crystal; symmetry; case; method; remark; result
N(CH3)2/Al3Sc(111), Al/Sc-terminated surface; -; 1.16 nm² cell; rev-vdW-DF2; -; "eΦ at an adsorbate coverage of 3.4 per nm² 3.24 eV; mean Bader partial charge summed over each adsorbate, at 3.4 adsorbates per square nanometer -0.88 e; eΦ at an adsorbate coverage of 4.3 per nm² 3.33 eV; mean Bader partial charge summed over each adsorbate, at 4.3 adsorbates per square nanometer -0.80 e; eΦ at an adsorbate coverage of 5.2 per nm² 3.38 eV; mean Bader partial charge summed over each adsorbate, at 5.2 adsorbates per square nanometer -0.75 e"
TiN(111), with a full layer of O in the places of the next N, after adsorbing 6.5 Cl per nm²; -; 0.93 nm² cell; r²SCAN+rVV10; a rebuilt layer, which a real surface needn't reach; "work function (WF) 6.32 eV; ΔΦ relative to the unmodified surface 0.68 eV"
one Bi atom on free-standing graphene with a divacancy; -; where it lands, in a periodic sheet of 70 atoms; r²SCAN+rVV10; -; work function Φ from the vacuum level on the atom's side 4.18 eV
Ag (elemental silver); Fm-3m; substrate-free layer, 1.23 nm thick, parallel to the (100) plane, 6 atomic layers; RPBE on rescaled r²SCAN geometries; this method missed its lab check on elements' work functions; WF 4.04 eV
CH3C on Rh(211); -; 1.07 nm² cell; rev-vdW-DF2; "the surface itself rearranges; a forced packing, past saturation"; "eΦ at an adsorbate coverage of 13.1 per nm² 2.76 eV; mean Bader partial charge summed over each adsorbate, at 13.1 adsorbates per square nanometer -0.28 e"
initially clean Cu(111) after adsorption of 4.6 N atoms per nm²; -; 0.66 nm² cell; r²SCAN+rVV10; "a rebuilt layer, which a real surface needn't reach; this method missed its lab check on level shifts"; "work function (WF) 5.20 eV; ΔΦ relative to the unmodified surface 0.25 eV"
initially clean Al(111) after adsorption of 14.5 H atoms per nm²; -; 0.83 nm² cell; r²SCAN+rVV10; "a rebuilt layer, which a real surface needn't reach; this method missed its lab check on level shifts"; "work function (WF) 4.38 eV; ΔΦ relative to the unmodified surface 0.19 eV"
H adatoms on the Si-terminated (011) surface of IrSi (axes b < a < c); -; 1.57 nm² cell; rev-vdW-DF2; at best metastable in rev-vdW-DF2; "eΦ at an adsorbate coverage of 20.3 per nm² 4.35 eV; mean Bader partial charge summed over each adsorbate, at 20.3 adsorbates per square nanometer -0.20 e; eΦ at an adsorbate coverage of 22.9 per nm² 4.24 eV; mean Bader partial charge summed over each adsorbate, at 22.9 adsorbates per square nanometer -0.19 e; eΦ at an adsorbate coverage of 23.5 per nm² 4.32 eV; mean Bader partial charge summed over each adsorbate, at 23.5 adsorbates per square nanometer -0.19 e"
coherently strained Cu film on clean W-terminated WC(0001); -; 3 monolayers; r²SCAN+rVV10; -; "work function (WF) 4.56 eV; nearest-neighbour distance between first-layer atoms and substrate W atoms 2.66 Å; q_Bader per atom (first layer) -0.19 e; abs(ms) per atom in the topmost layer, Hirshfeld partitioning 0.00 μ_B; Ed − EF of the surface layer -2.08 eV"
TaP (tantalum monophosphide); I41md; freestanding [100]-oriented nanowire, 0.78 nm in diameter,, 10 atoms per repeat, as Ta5P5; r²SCAN; this method missed its lab check on elements' work functions; WF 4.20 eV
layer of H adatoms on the (111) surface of NiSi with mixed Ni-Si termination; -; 1.16 nm² cell; rev-vdW-DF2; -; "eΦ at an adsorbate coverage of 7.8 per nm² 4.88 eV; mean Bader partial charge summed over each adsorbate, at 7.8 adsorbates per square nanometer -0.58 e; eΦ at an adsorbate coverage of 13.0 per nm² 4.95 eV; mean Bader partial charge summed over each adsorbate, at 13.0 adsorbates per square nanometer -0.48 e; eΦ at an adsorbate coverage of 15.5 per nm² 4.80 eV; mean Bader partial charge summed over each adsorbate, at 15.5 adsorbates per square nanometer -0.48 e"
NbP (niobium monophosphide); I41md; freestanding [100]-oriented nanowire, 0.61 nm in diameter,, 6 atoms per repeat, as Nb3P3; RPBE on rescaled r²SCAN geometries; this method missed its lab check on elements' work functions; WF 4.06 eV
Si-terminated C54-TiSi2(111) with an adlayer of I atoms; -; 1.36 nm² cell; rev-vdW-DF2; "the surface itself rearranges; at best metastable in rev-vdW-DF2"; "eΦ at an adsorbate coverage of 8.8 per nm² 4.97 eV; mean Bader partial charge summed over each adsorbate, at 8.8 adsorbates per square nanometer -0.35 e"
Cp overlayer on the mixed Al/Rh-terminated (110) face of RhAl; -; 1.01 nm² cell; rev-vdW-DF2; -; "eΦ at an adsorbate coverage of 4.0 per nm² 4.19 eV; mean Bader partial charge summed over each adsorbate, at 4.0 adsorbates per square nanometer -0.47 e"
RuAl (ruthenium monoaluminide); Pm-3m; substrate-free layer, 1.81 nm thick, parallel to the (111) plane, 21 atomic layers, both faces Al-terminated; PBEsol on rescaled r²SCAN geometries; this method missed its lab check on elements' work functions; WF 4.53 eV
adlayer of tmeda on Al/Ni-terminated NiAl(110); -; 0.94 nm² cell, tmeda: tetramethylethylenediamine; rev-vdW-DF2; -; "eΦ at an adsorbate coverage of 1.1 per nm² 3.01 eV; mean Bader partial charge summed over each adsorbate, at 1.1 adsorbates per square nanometer -0.21 e; eΦ at an adsorbate coverage of 2.1 per nm² 3.02 eV; mean Bader partial charge summed over each adsorbate, at 2.1 adsorbates per square nanometer -0.14 e"
initially bare Ni(100), after adsorbing 16.7 N per nm²; -; 0.96 nm² cell; r²SCAN+rVV10; "a rebuilt layer, which a real surface needn't reach; its electronic state is in doubt; this method missed its lab check on level shifts"; "work function (WF) 5.17 eV; ΔΦ relative to the unmodified surface 0.12 eV"
Ru (ruthenium metal); P63/mmc; substrate-free layer, 1.17 nm thick, parallel to the (10-10) plane, 10 atomic layers, both faces Ru-terminated and cut 0.78 Å above the next layer; r²SCAN; "this method missed its lab check on elements' work functions; magnetic here, unlike the bulk, perhaps spuriously"; WF 4.77 eV
one Ti atom on free-standing monolayer 1H-TaS2 with O in place of one S of the upper face; -; where it lands from above, in a periodic sheet of 48 atoms; rev-vdW-DF2; -; work function Φ from the vacuum level on the atom's side 5.38 eV
an adlayer of atomic F on Hf/N-terminated HfN(100); -; 1.03 nm² cell; rev-vdW-DF2; the program warned about an electronic state; "eΦ at an adsorbate coverage of 1.0 per nm² 3.30 eV; mean Bader partial charge summed over each adsorbate, at 1.0 adsorbates per square nanometer -0.74 e; eΦ at an adsorbate coverage of 3.9 per nm² 4.88 eV; mean Bader partial charge summed over each adsorbate, at 3.9 adsorbates per square nanometer -0.71 e; eΦ at an adsorbate coverage of 5.8 per nm² 5.79 eV; mean Bader partial charge summed over each adsorbate, at 5.8 adsorbates per square nanometer -0.68 e"
epitaxial Re strained to the in-plane lattice of Mo(110); -; 2 monolayers; r²SCAN+rVV10; -; "work function (WF) 4.93 eV; nearest-neighbour distance between first-layer atoms and substrate Mo atoms 2.70 Å; q_Bader per atom (first layer) -0.11 e; abs(ms) per atom in the topmost layer, Hirshfeld partitioning 0.00 μ_B; Ed − EF of the surface layer -0.69 eV"
initially bare Ir(111), after adsorbing 3.9 I per nm²; -; 0.76 nm² cell; r²SCAN+rVV10; this method missed its lab check on level shifts; "work function (WF) 4.19 eV; ΔΦ relative to the unmodified surface -1.46 eV"
pseudomorphic Ti on bare TiC(100); -; 3 monolayers; r²SCAN+rVV10; -; "work function (WF) 4.04 eV; nearest-neighbour distance between first-layer atoms and substrate C atoms 2.10 Å; abs(ms) per atom in the topmost layer, Hirshfeld partitioning 0.99 μ_B; Ed − EF of the surface layer 1.16 eV"
an adlayer of NH3 on N-terminated ε-TaN(10-11); -; 1.12 nm² cell; rev-vdW-DF2; the program warned about an electronic state; "eΦ at an adsorbate coverage of 7.1 per nm² 2.20 eV; mean Bader partial charge summed over each adsorbate, at 7.1 adsorbates per square nanometer -0.08 e"